{"formula": "hydroxylated α-cristobalite SiO2(101) with 4.9 single silanols per nm²", "case": "reaction O-SiH(NMe2)2* + OH → O-Si(NMe2)2(OH)* + H (ligand's substitution by a radical; following O-H* + SiH(NMe2)3 → O-SiH(NMe2)2* + HNMe2; the grafted Si is bonded to one O of the surface), cell cross-section 1.63 nm² parallel to the surface", "xc": "r2SCAN+rVV10", "remark": "not checked against measurements", "reaction energy (from the separated reactants to the separated products) [eV]": -1.61, "reaction energy (from the separated reactants to the separated products, at the best site found) [eV]": -1.91, "reaction energy (from the separated reactants to the adsorbed products, before desorption) [eV]": -1.80, "desorption energy of the gaseous product [eV]": 0.19}
{"formula": "isolated neutral Be–Ni diatomic system", "case": "lowest-energy state found, with respect to the isolated atoms", "xc": "scalar-relativistic CCSD(T)", "remark": "not checked against measurements", "interaction energy (0.35 Å apart) [eV]": 634.6, "interaction energy (0.4 Å apart) [eV]": 450.7, "interaction energy (0.45 Å apart) [eV]": 330.1, "interaction energy (0.5 Å apart) [eV]": 245.7, "interaction energy (0.6 Å apart) [eV]": 137.2, "interaction energy (0.7 Å apart) [eV]": 76.81}